{"formula": "HfZrO4", "sg": "Pc", "case": "Sc on Hf's site next to Ta on Hf's site, polar orthorhombic phase, Hf and Zr in alternate (001) planes, charge 0, atom: Sc with 7 O at 2.06 to 2.42 Å, part of the defect", "xc": "DFT-r2SCAN", "ground-state q_Bader(Sc) [e]": 2.12}